First-principles data

Task: estimate the transition-state theory on r2SCAN+rVV10 result for MoCl5 adsorbed on a full inhibitor layer of 3-hexyne (bound by hexyne + H* → C6H11*; 2.5 per nm²) on amorphous HfO2 with 6.7 OH per nm² (1.19 nm² cell, gas at 10 Pa) (remark: not checked against measurements; one patch of a glass that a learned potential made; the adsorbed precursor is ionized, so this holds only at about one per cell; with estimated vibrations).
Answer: log10(θ) at adsorption-desorption equilibrium for the intact molecule, 400 °C, reactions ignored -4.8

Task: estimate the transition-state theory on optB88-vdW//r2SCAN+rVV10 result for (cyclopentadienyl)tris(dimethylamido)hafnium adsorbed on a full inhibitor layer of iodoethane (bound by EtI → C2H4* + I* + ½ H2; 2.5 per nm²) on bare (0001) face of ruthenium (1.57 nm² cell, gas at 10 Pa) (remark: not checked against measurements; with estimated vibrations).
Answer: log10(θ) at adsorption-desorption equilibrium for the intact molecule, 250 °C, reactions ignored -6.5

Q: What does transition-state theory on optB88-vdW//r2SCAN+rVV10 give for Mo(CO)6 adsorbed on a full inhibitor layer of isopropanol (bound by iPrOH + OH* → C3H7O* + H2O; 3.6 per nm²) on amorphous Al2O3 surface bearing 7.2 OH groups per nm² (1.11 nm² cell, gas at 10 Pa) (remark: not checked against measurements; one patch of a glass that a learned potential made; the slab has a lower form; with estimated vibrations)?
A: The log10(θ) at adsorption-desorption equilibrium for the intact molecule, 250 °C, reactions ignored is -7.5.

Task: estimate the transition-state theory on rev-vdW-DF2//r2SCAN+rVV10 result for bis(cyclopentadienyl)ruthenium adsorbed on a full inhibitor layer of pyridine (bound by pyridine → C5H4N* + ½ H2; 4.7 per nm²) on bare (111) face of copper (1.48 nm² cell, gas at 10 Pa) (remark: not checked against measurements; with estimated vibrations).
Answer: log10(θ) at adsorption-desorption equilibrium for the intact molecule, 250 °C, reactions ignored -8.2

Task: estimate the transition-state theory on ωB97M-V//r2SCAN+rVV10 result for tricarbonyl(trimethylenemethane)ruthenium adsorbed on a full inhibitor layer of benzoic acid (bound by PhCOOH + NH2* → C7H5O2* + NH3; 4.3 per nm²) on amorphous Si3N4, surface groups: 4.3 NH2/nm² + 4.3 NH/nm² (1.16 nm² cell, gas at 10 Pa) (remark: not checked against measurements; one patch of a glass that a learned potential made; the slab has a lower form; with estimated vibrations).
Answer: log10(θ) at adsorption-desorption equilibrium for the intact molecule, 250 °C, reactions ignored -9.0

Q: What does transition-state theory on r2SCAN+rVV10 give for H2 adsorbed on a full inhibitor layer of hexamethyldisilazane (bound by SiMe3(NHSiMe3) → Si2C6H18N* + ½ H2; 1.7 per nm²) on TiN (100), bare (1.78 nm² cell, gas at 10 Pa) (remark: this method missed its lab check on layers' densities and losses)?
A: The log10(θ) at adsorption-desorption equilibrium for the intact molecule, 250 °C, reactions ignored is -6.5.

Q: What does transition-state theory on optB88-vdW//r2SCAN+rVV10 give for MoCl5 adsorbed on a full inhibitor layer of (dimethylamino)trimethylsilane (bound by SiMe3(NMe2) → SiC5H14N* + ½ H2; 2.0 per nm²), less one molecule per cell, on bare Mo(110) (1.54 nm² cell, gas at 10 Pa) (remark: not checked against measurements; with estimated vibrations)?
A: The log10(θ) at adsorption-desorption equilibrium for the intact molecule, 400 °C, reactions ignored is 0.0.

Task: estimate the transition-state theory on optB88-vdW//r2SCAN+rVV10 result for MoCl5 adsorbed on a full inhibitor layer of 1-hexene (bound by BuCHCH2 → C6H11* + ½ H2; 3.4 per nm²), less one molecule per cell, on bare (110) face of tungsten (1.48 nm² cell, gas at 10 Pa) (remark: not checked against measurements; with estimated vibrations).
Answer: log10(θ) at adsorption-desorption equilibrium for the intact molecule, 400 °C, reactions ignored 0.0

Q: What does transition-state theory on r2SCAN+rVV10 give for isopropoxodimethylaluminium adsorbed on a full inhibitor layer of bis(dimethylamino)dimethylsilane (bound by SiMe2(NMe2)2 + H* → SiC4H12N* + C2H7N; 2.1 per nm²) on amorphous SiO2 surface bearing 4.1 OH groups per nm² (1.45 nm² cell, gas at 10 Pa) (remark: not checked against measurements; one patch of a glass that a learned potential made; the slab has a lower form; with estimated vibrations)?
A: The log10(θ) at adsorption-desorption equilibrium for the intact molecule, 250 °C, reactions ignored is -3.4.

Task: estimate the transition-state theory on rev-vdW-DF2//r2SCAN+rVV10 result for tetrakis(dimethylamido)hafnium adsorbed on a full inhibitor layer of bis(dimethylamino)dimethylsilane (bound by SiMe2(NMe2)2 → SiC4H12N* + C2H6N*; 1.3 per nm²), less one molecule per cell, on bare TiSi2(001) in the C54 phase (1.57 nm² cell, gas at 10 Pa) (remark: not checked against measurements; the slab has a lower form; with estimated vibrations).
Answer: log10(θ) at adsorption-desorption equilibrium for the intact molecule, 250 °C, reactions ignored 0.0

Q: What does transition-state theory on rev-vdW-DF2//r2SCAN+rVV10 give for H2O adsorbed on a full inhibitor layer of (dimethylamino)trimethylsilane (bound by SiMe3(NMe2) + H* → SiC3H9* + C2H7N; 3.9 per nm²) on amorphous Ta2O5 surface bearing 4.7 OH groups per nm² (1.27 nm² cell, gas at 10 Pa) (remark: r2SCAN+rVV10 missed its lab check on layers' densities and losses; one patch of a glass that a learned potential made; the slab has a lower form)?
A: The log10(θ) at adsorption-desorption equilibrium for the intact molecule, 250 °C, reactions ignored is -6.4.

Q: What does transition-state theory on r2SCAN+rVV10 give for (cyclopentadienyl)trimethoxohafnium adsorbed on NH2/NH3-terminated AlN(0001), with NH2 on 3/4 and NH3 on 1/4 of the topmost Al atoms (1.00 nm² cell, gas at 10 Pa) (remark: not checked against measurements; the polar slab has an unscreened field)?
A: The log10(θ) at adsorption-desorption equilibrium for the intact molecule, 250 °C, reactions ignored is -9.7.